First-principles data

Q: What does AM05+U give for 15R-ZnS in R3m (+1.6% biaxial strain in the (0001) plane, other dimensions held)?
A: The strain energy is 5.101 meV per atom and the mean biaxial stress (tension positive) is 2.720 GPa.

Q: What does HSE06 give for Mo3Se4TeS in Cm?
A: The calculated band-gap energy is 0.66 eV.